LDA run on In2AlGa3P6 in P1, triclinic (remark: doubtful: it includes the strain energy of another functional's geometry) finished: energy of mixing from InAl2P3 and InGa2P3 in the Cc structure = 1.540 meV/atom